Task: estimate the r2SCAN result for monoclinic VSn3S6Se2 (Cm, monoclinic).
Answer: a-axis length 12.47 angstrom, lattice parameter b 7.569 angstrom and lattice parameter c 7.251 angstrom

Q: What does PBEsol give for a Nb-on-Sr substitution (10-fold site) in palmierite-type Sr3V2O8 (on 1 of 6 sublattice sites) (remark: doubtful)?
A: The net spin magnetisation per cell is 0.125 Bohr magnetons and the largest local spin magnetic moment μ_spin is 0.089 Bohr magnetons.

Q: What does SevenNet-0 (machine-learned potential) give for tetragonal Cs2NiPdC4N4Br2 (I4/mmm, tetragonal)?
A: The heat of formation is -0.35 eV atom⁻¹.

Q: What does MS2 give for a (11-20)-oriented film of LiBr (around 8 angstroms thick, outermost bromine swapped out for chlorine)?
A: The electron affinity χ is 1.45 eV.